* zirconium diiodide, 2D sheet: HSE06 calculated largest energy gap near the Fermi level 0.866 eV, calculated E_gap (HOMO-LUMO) 0.866 eV
* NaAgF4 [I4/mcm]: HSE06 calculated largest energy gap near the Fermi level 4.374 eV, calculated E_gap (HOMO-LUMO) 3.352 eV
* LiC₂O₂ [C2/m], substitutional phosphorus on the carbon site (PC) (site 2 of 2), 1 in 20: HSE06 calculated largest energy gap near the Fermi level 1.876 eV, calculated E_gap (HOMO-LUMO) 1.876 eV, total spin magnetic moment of the cell 1 μ_B, largest atomic spin magnetic moment 0.125 μ_B
* Rb₂CuBr₃ [Pnma]: PBEsol calculated largest energy gap near the Fermi level 1.896 eV, calculated E_gap (HOMO-LUMO) 1.896 eV
* Hf2TiGeO8 [P2/m], La substituting for Hf, 1 in 4: DD-RSH-CAM calculated largest energy gap near the Fermi level 5.378 eV, calculated E_gap (HOMO-LUMO) 5.378 eV, total spin magnetic moment of the cell 1 μ_B, largest atomic spin magnetic moment 0.912 μ_B
* NbVO5 [Pnma], Ta substituting for V, 1 in 4: HSE06 calculated largest energy gap near the Fermi level 3.383 eV, calculated E_gap (HOMO-LUMO) 3.383 eV
* wadsleyite (magnesium orthosilicate), substitutional platinum on the silicon site (PtSi), 1 in 8: PBEsol calculated largest energy gap near the Fermi level 1.698 eV, calculated E_gap (HOMO-LUMO) 0.438 eV [observed: undoped Mg2SiO4 (forsterite, olivine, Pnma): band gap 8.8 eV (approximate)]
* In₃Ga₃PAs₅ [Pm], substitutional tin on the indium site (SnIn) (next to 2 As and 2 P), 1 in 6: r2SCAN calculated largest energy gap near the Fermi level 0.255 eV, calculated E_gap (HOMO-LUMO) 0.000 eV
* alpha-B [R-3m]: r²SCAN+SOC calculated largest energy gap near the Fermi level 1.605 eV, calculated E_gap (HOMO-LUMO) 1.605 eV [observed: B (phase not stated): band gap 1.5 eV (0 K)]
* Si₆Ge₅Sn [Pm], neutral lithium in an interstitial position (Liᵢ), 24-atom cell: r2SCAN calculated largest energy gap near the Fermi level 0.572 eV, calculated E_gap (HOMO-LUMO) 0.000 eV
* Rb₂PdSe₂ [Immm]: v2-sregTM calculated largest energy gap near the Fermi level 1.043 eV, calculated E_gap (HOMO-LUMO) 1.043 eV
* ordered In₀.₅Ga₀.₅AlO₃ [R3̄], substitutional tin on the indium site (SnIn), 1 in 4: PBEsol calculated largest energy gap near the Fermi level 2.695 eV, calculated E_gap (HOMO-LUMO) 0.000 eV